DFT results

## methylated amorphous SiO2 (a model of SiOCH), with 2.8 Si-CH3 and 1.4 OH per nm², carrying the product of O-H* + CoCp(CO)2 → O-Co(CO)2* + CpH, H2 adsorbed, lateral cell area 1.45 nm², under 10 Pa of gas
transition-state theory on ωB97M-V//r2SCAN+rVV10 results
remark: not checked against measurements; a structure isn't fully relaxed; one patch of a glass that a learned potential made; the slab may have a lower form
log10 of the equilibrium site occupancy (fraction of sites) by the intact molecule at 250 °C, neglecting reactions: -7.7

## bare TiN(100), Mo(CO)6 adsorbed on a full inhibitor layer of butylamine (bound by BuNH2 → C4H10N* + ½ H2; 5.6 per nm²), less one molecule per cell,, 1.78 nm² cell, gas at 10 Pa
transition-state theory on rev-vdW-DF2//r2SCAN+rVV10 results
remark: not checked against measurements; the adsorbed precursor has a lower state, perhaps behind a barrier; with estimated vibrations
log10 of the equilibrium site occupancy (fraction of sites) by the intact molecule at 250 °C, neglecting reactions: -14.4

## bare C54-TiSi2(001) slab, H2 adsorbed on a full inhibitor layer of acetic acid (bound by AcOH → C2H3O2* + H*; 3.2 per nm²), lateral cell area 1.57 nm², under 10 Pa of gas
transition-state theory on optB88-vdW//r2SCAN+rVV10 results
remark: r2SCAN+rVV10 missed its lab check on layers' densities and losses; the slab has a lower form
log10 of the equilibrium site occupancy (fraction of sites) by the intact molecule at 250 °C, neglecting reactions: -7.4

## monoclinic HfO2(-111) hydroxylated to 2.3 OH/nm² at terminal sites and 2.3 OH/nm² at bridging sites, tricarbonyl(2,3-dimethylbutadiene)ruthenium adsorbed, lateral cell area 1.31 nm², under 10 Pa of gas
transition-state theory on r2SCAN+rVV10 results
remark: not checked against measurements
log10 of the equilibrium site occupancy (fraction of sites) by the intact molecule at 250 °C, neglecting reactions: -4.9

## Ru(0001), with a quarter layer of O in hcp hollows (2×2), tetrakis(dimethylamido)hafnium adsorbed on a full inhibitor layer of aniline (bound by aniline → C6H6N* + ½ H2; 4.0 per nm²), 1.76 nm² cell, gas at 10 Pa
transition-state theory on optB88-vdW//r2SCAN+rVV10 results
remark: not checked against measurements; with estimated vibrations
log10 of the equilibrium site occupancy (fraction of sites) by the intact molecule at 250 °C, neglecting reactions: -7.6

## bare Cu(111), tricarbonyl(1,3-cyclohexadiene)ruthenium adsorbed on a full inhibitor layer of acetic acid (bound by AcOH → C2H3O2* + ½ H2; 6.7 per nm²), less one molecule per cell,, 1.48 nm² cell, gas at 10 Pa
transition-state theory on rev-vdW-DF2//r2SCAN+rVV10 results
remark: not checked against measurements; with estimated vibrations
log10 of the equilibrium site occupancy (fraction of sites) by the intact molecule at 250 °C, neglecting reactions: -9.8

## hydroxyl-covered hexagonal La2O3(0001) (OH coverage 10.0 nm⁻²), HfCl4 adsorbed on a full inhibitor layer of aniline (bound by aniline + OH* → C6H6N* + H2O; 3.3 per nm²), lateral cell area 1.20 nm², under 10 Pa of gas
transition-state theory on rev-vdW-DF2//r2SCAN+rVV10 results
remark: not checked against measurements; the slab has a lower form; the surface has many forms, and lower ones may exist; with estimated vibrations
log10 of the equilibrium site occupancy (fraction of sites) by the intact molecule at 250 °C, neglecting reactions: -10.4

## amorphous WO3 slab with a surface OH density of 4.1 per nm², modeling the native oxide on tungsten, H2 adsorbed on a full inhibitor layer of acetic acid (bound by AcOH + OH* → C2H3O2* + H2O; 3.4 per nm²), lateral cell area 1.46 nm², under 10 Pa of gas
transition-state theory on r2SCAN+rVV10 results
remark: this method missed its lab check on layers' densities and losses; one patch of a glass that a learned potential made; the reference surface relaxed to a lower form
log10 of the equilibrium site occupancy (fraction of sites) by the intact molecule at 250 °C, neglecting reactions: -7.3

## pristine W(110), Mo(CO)6 adsorbed on a full inhibitor layer of (dimethylamino)dimethyl(octyl)silane (bound by SiMe2(nOct)(NMe2) → SiC11H26N* + CH3*; 1.3 per nm²), less one molecule per cell,, lateral cell area 1.48 nm², under 10 Pa of gas
transition-state theory on r2SCAN+rVV10 results
remark: not checked against measurements; with estimated vibrations
log10 of the equilibrium site occupancy (fraction of sites) by the intact molecule at 250 °C, neglecting reactions: -9.0

## a-Si3N4 surface bearing 4.3 NH2 groups and 4.3 NH groups per nm², tetrakis(dimethylamido)hafnium adsorbed on a full inhibitor layer of (3-aminopropyl)triethoxysilane (bound by APTES → SiC9H22NO3* + H*; 1.7 per nm²), less one molecule per cell,, lateral cell area 1.16 nm², under 10 Pa of gas
transition-state theory on ωB97M-V//r2SCAN+rVV10 results
remark: not checked against measurements; one patch of a glass that a learned potential made; the slab has a lower form; with estimated vibrations
log10 of the equilibrium site occupancy (fraction of sites) by the intact molecule at 250 °C, neglecting reactions: -9.0

## amorphous MoO3 with 4.1 OH/nm² (model of the native oxide on Mo), H2 adsorbed on a full inhibitor layer of ethanol (bound by EtOH + OH* → C2H5O* + H2O; 3.4 per nm²), lateral cell area 1.46 nm², under 10 Pa of gas
transition-state theory on ωB97M-V//r2SCAN+rVV10 results
remark: r2SCAN+rVV10 missed its lab check on layers' densities and losses; one patch of a glass that a learned potential made
log10 of the equilibrium site occupancy (fraction of sites) by the intact molecule at 250 °C, neglecting reactions: -7.8

## bare RuO2(110) slab, HfCl4 adsorbed on a full inhibitor layer of aniline (bound by aniline → C6H6N* + H*; 1.7 per nm²), less one molecule per cell,, lateral cell area 1.18 nm², under 10 Pa of gas
transition-state theory on rev-vdW-DF2//r2SCAN+rVV10 results
remark: not checked against measurements; its electronic state is in doubt; r2SCAN+rVV10's magnetism here may be an artefact; with estimated vibrations
log10 of the equilibrium site occupancy (fraction of sites) by the intact molecule at 250 °C, neglecting reactions: 0.0

## bare Mo(110), Mo(CO)6 adsorbed on a full inhibitor layer of octylphosphonic acid (bound by OctPO3H2 → PC8H18O3* + ½ H2; 5.9 per nm²), less one molecule per cell,, 1.54 nm² cell, gas at 10 Pa
transition-state theory on optB88-vdW//r2SCAN+rVV10 results
remark: not checked against measurements; the reference layer relaxed to a lower form; with estimated vibrations
log10 of the equilibrium site occupancy (fraction of sites) by the intact molecule at 250 °C, neglecting reactions: -5.9